Calculated properties

Formula  Space group  System  Functional  ¹⁴N isotropic hyperfine coupling constant [MHz]  Dipolar hyperfine coupling T of ¹⁴N (A∥ = A$_{iso}$ + 2T) [MHz]  ¹⁴N quadrupole coupling constant e²qQ/h [MHz]  N↑ − N↓ in the atom's Voronoi cell [electrons]
wurtzite AlN  P63mc  Sc on Al's site next to Zr on Al's site, charge 0, spin 1/2, about C1 symmetry, nucleus: N with 3 Al at 1.86 to 1.89 Å and 1 Zr at 2.12 Å, 2.12 Å from the atom with the most spin  DD-PBE0 on HSE06 geometries  10.2  1.72  -0.95  0.036
h-BN  -  B antisite on the N site neighboring B-site Al, at the measured lattice, charge -1, spin 1/2, about Cs symmetry, nucleus: N with 3 B at 1.42 to 1.53 Å, 2.62 Å from the atom with the most spin, mean of 2 alike  PBEsol on HSE06 geometries  5.88  1.40  -0.68  0.026
GaN  -  Ga-site Li neighboring Ga-site Fe, charge -2, spin 5/2, about Cs symmetry, nucleus: N with 1 Fe at 1.88 Å, 2 Ga at 1.88 Å and 1 Li at 2.08 Å, 1.88 Å from the atom with the most spin  DD-PBE0 on HSE06 geometries  5.25  0.90  -1.35  0.271
β-Si$_3$N$_4$  -  Rh interstitial defect, charge 0, spin 1/2, about C1 symmetry, nucleus: N with 3 Si at 1.75 Å, 2.58 Å from the atom with the most spin  PBEsol on HSE06 geometries  7.62  1.86  -1.34  0.037